Calculations on C_{O}-Si_{Hf} in polar orthorhombic hafnium oxide in No. 29 (charge +4, at a 4-fold site of O, C1 symmetry, local vibrational mode: the 2nd highest of 5, mainly a stretch of O-C) with DFT (r2SCAN) yield a kinetic energy distribution (KED) fraction for the C atom in the defect of 0.66 and a squared amplitude of the normalised mass-weighted eigenvector on one O atom at a distance of 1.28 Å from the defect C of 0.31. Calculations on Al_{Si}-O_{i} in 4H-silicon carbide (4H polytype, charge 0, Cs symmetry, local vibrational mode: the highest of 2, mainly a stretch of C-O) with DFT (r2SCAN) yield a kinetic energy fraction of the mode localized on a C neighbor at 1.38 Å from the defect O of 0.54, a kinetic energy distribution (KED) fraction for the O atom in the defect of 0.43 and a vibration angle of the defect's O atom with respect to the c-axis of 34 degrees. With DFT (r2SCAN), we obtain for C on As's site next to S on As's site in zinc-blende GaAs in F-43m (charge 0, Cs symmetry, local vibrational mode: the highest of 3, mainly a stretch of Ga-C) a kinetic energy distribution (KED) fraction for the C atom in the defect of 0.94, a kinetic energy fraction of the mode localized on a Ga neighbor at 2.03 Å from the defect C of 0.04 and an angle between ⟨111⟩ and the displacement of the defect C atom of 26 degrees. With DFT (r2SCAN), we obtain for Si_{Ga}-V_{Ga} in wurtzite gallium nitride (charge 0, C1 symmetry, local vibrational mode: the 3rd highest of 7, mainly a stretch of N-Si) (remark: the ground state's spin is unsure; may lie within the host's longitudinal optical band) a squared amplitude of the normalised mass-weighted eigenvector on one N atom at a distance of 1.80 Å from the defect Si of 0.40, a kinetic energy distribution (KED) fraction for the Si atom in the defect of 0.15 and a kinetic energy fraction of the mode localized on a N atom near the defect of 0.15.